Simulation summary

tetragonal BaMg(101) in No. 123 (12.1 Å thick) was studied in HSE12s, where its density of states within about 0.2 eV of the Fermi energy equals 0.906 states/eV per atom.